Simulation summary

Compound  Symmetry  System  Functional  Result
Mg2LaPd  Cmcm  -  r²SCAN  bulk modulus 56 GPa
La₂NiAu₂  C2/m, no. 12  (0 1 0) face, slab thickness = 6.0 Å  PET-OMat-S (machine-learned potential)  surface energy σ 0.92 J/m^2
Sc3Zr2Co2  -  (001) film, about 15 Å thick (on the ordered crystal's own axes), with Lu for the outermost Sc  rev-vdW-DF2  electronic density of states near the Fermi level (within about 0.2 eV) 1.271 states/eV per atom
Mn5Si3-type Zr₅Si₃  P6₃/mcm, no. 193  -  r2SCAN+SOC  electronic density of states near the Fermi level (within about 0.4 eV) 0.483 states/eV per atom